Calculated properties

## Ni₄LuY₃Sb₄ (P4̄3m)
LDA results
ΔE_mix vs. F4̄3m LuNiSb and F4̄3m YNiSb: 2.004 meV per atom

## YLu3Ni4Sb4 (P-43m)
LDA results
ΔE_mix vs. F4̄3m LuNiSb and F4̄3m YNiSb: 2.131 meV per atom